DFT results

PBE0-D3(BJ)/SMD//B3LYP-D4 predicts that the aqueous cleavage of the Si-O bond of Si(OH)2F-OSiH3 (a cluster model of SiO2) by water (helped by acetic acid) (3 extra explicit H2O, [etchant] = 1 M, associative pathway) (remark: this method missed its lab check; the change with temperature is unreliable) has a log10 of the Eyring rate constant per bond (s⁻¹) at 80 °C and 1 M etchant of 2.8.
ωB97M-V/C-PCM//B3LYP-D4 gives the aqueous cleavage of the Si-N bond of Si(NH2)2F-N(SiH3)2 (a cluster model of silicon nitride) by OH⁻ (3 further explicit waters, etchant at 1 mol/L, associative path) (remark: this method missed its lab check; the change with temperature is unreliable; probably overstates the barrier, as another protonated group would leave first; ωB97M-V's Si-N barriers are far below those from measured etch rates) a log10 of the Eyring rate constant per bond (s⁻¹) at 80 °C and 1 M etchant of 3.9.
DLPNO-CCSD(T)/CBS//B3LYP-D4 plus ωB97M-V/SMD solvation gives Si–N bond cleavage in Si(NH2)(OH)2-NH2 (silicon nitride cluster model) via acid hydrolysis with aqueous H3O⁺ (3 extra explicit H2O, [etchant] = 1 M, associative pathway) (remark: this method missed its lab check; the change with temperature is unreliable; ωB97M-V's Si-N barriers are far below those from measured etch rates) a log10 of the Eyring rate constant per bond (s⁻¹) at 80 °C and 1 M etchant of 8.1 and a log10 of the Eyring rate constant per bond (s⁻¹) at 160 °C and 1 M etchant of 9.0.
LC-ωPBE-D3(BJ)/SMD//B3LYP-D4 gives aqueous-phase scission of the gallium–arsenic bond in GaCl2(H2O)-AsH2 (a molecular model for GaAs) by HBr (microsolvated by 3 additional H2O, c(preassociated etchant) = 1 mol/L, entering ligand first adds to the metal center) (remark: this method missed its lab check; the change with temperature is unreliable; the metal has fewer neighbors than in many solids, so may react far more easily than its film; the metal may hold too few waters; ωB97M-V's barriers on metals are below measured ones) a log10 of the Eyring rate constant per bond (s⁻¹) at 80 °C and 1 M preassociated etchant of 7.0.
r²SCAN-D4/SMD//B3LYP-D4 predicts that the reaction of the F⁻ anion with the silicon nitride model compound Si(NH2)(OH)2-N(SiH3)2 to break the Si–N bond under aqueous conditions (3 extra explicit H2O, [etchant] = 1 M, associative pathway) (remark: this method missed its lab check; the change with temperature is unreliable; ωB97M-V's Si-N barriers are far below those from measured etch rates) has a log10 of the Eyring rate constant per bond (s⁻¹) at 80 °C and 1 M etchant of 1.1.
r²SCAN-D4/SMD//B3LYP-D4 gives the aqueous oxidation of the Si-Si bond of Si(SiH3)2(OH)-SiH3 (a cluster model of silicon) by H2O2 (no further explicit waters, etchant at 1 mol/L, one-step oxidation) (remark: this method missed its lab check; the change with temperature is unreliable; a closed shell was kept, though an open one is lower) a log10 of the Eyring rate constant per bond (s⁻¹) at 80 °C and 1 M etchant of -0.5.
r²SCAN-D4/SMD//B3LYP-D4 gives the aqueous cleavage of the Ge-Si bond of Ge(SiH3)(OH)2-SiH3 (a cluster model of SiGe) by HF with acetic acid (3 further explicit waters, etchant at 1 mol/L, its parts already together, associative path) (remark: this method missed its lab check; the change with temperature is unreliable; ωB97M-V's barriers for Ge and SiGe are far above those from measured etch rates) a log10 of the Eyring rate constant per bond (s⁻¹) at 80 °C and 1 M preassociated etchant of -8.2.
r²SCAN-D4/SMD//B3LYP-D4 predicts that the aqueous oxidation of the Si-Si bond of SiH(GeH3)2-SiH3 (a cluster model of SiGe) by H2O2 (3 further explicit waters, etchant at 1 mol/L, one-step oxidation) (remark: this method missed its lab check; the change with temperature is unreliable) has a log10 of the Eyring rate constant per bond (s⁻¹) at 80 °C and 1 M etchant of -2.0.